DFT results

formula & space group & experimental value & method & G [GPa] & modulus of elasticity in tension [GPa] & Poisson coefficient & density ρ [g/cm3] & bulk modulus B [GPa] & A^U \\
\hline
V2O5 & C2/m & V2O5 (Pmmn): density 3.36 g/cm³ (293 K), bulk modulus 50 GPa & r2SCAN+rVV10 & 39.8 & 102 & 0.28 & 3.50 & 47.1 & 3.1 \\
Ca$_{3}$AgAu$_{2}$ & P4/mmm & - & DFT-r2SCAN & 19.3 & 51.3 & 0.33 & 7.19 & 49.7 & 0.07 \\
calcium hexaaluminate & P6$_{3}$mc & CaAl12O19 (hibonite, P63/mmc): density 3.69 g/cm³ & DFT-r2SCAN & 113 & 286 & 0.26 & 3.79 & 195 & 0.16 \\
Zr$_{4}$ZnSn & P4/mcc & - & DFT-r2SCAN & 50.2 & 130 & 0.30 & 7.05 & 107 & 0.73 \\
Ba2Cu3InGe4 & P-4m2 & - & DFT-r2SCAN & 37.6 & 94.8 & 0.26 & 6.81 & 66.3 & 0.46 \\
AuIrSe$_{4}$ & P2/m & - & DFT-r2SCAN & 38.0 & 92.4 & 0.21 & 8.82 & 49.0 & 1.0 \\
B19 WIr & Pmma & - & DFT-r2SCAN & 195 & 496 & 0.27 & 21 & 359 & 0.13 \\
CaMo$_{2}$O(PO$_{4}$)$_{2}$ & Pnma & - & r2SCAN+U & 47.9 & 124 & 0.29 & 4.05 & 87.1 & 2.0 \\